Simulation summary

- Si2H6/In0.5Ga0.5As(110) adsorption system with a bare substrate, intact molecule, surface coverage 0.69 nm^-2: r2SCAN+rVV10 (remark: the alloy is an ordered stand-in) shortest bond from adsorbate H to surface In 2.33 Å, largest Δr(Si–H) upon adsorption 0.019 Å, largest-magnitude change in Si-Si bond length on adsorption (signed) 0.011 Å